DFT results

compound, symmetry, case, theory, remark, result
Cd6SSeTe4, P3m1, -, r2SCAN meta-GGA, -, a 4.510 Å; c lattice constant 22.09 Å
ZnFe2Hf2, "P4/mbm, tetragonal", "neutral missing Zn atom, 30-site supercell", PBEsol+DMFT, -, largest paramagnetic-state d-shell local moment at long times 0.728 Bohr magnetons; maximum equal-time d-shell moment 1.895 Bohr magnetons
In2SiS2Se, "P-1, triclinic", -, rVV10, without LO-TO splitting, maximum zone-center phonon frequency (no LO-TO splitting) 517 cm-1
Sb8Te3, "C2/m, monoclinic", -, r2SCAN+rVV10, -, volume per atom 31.7 Å3/atom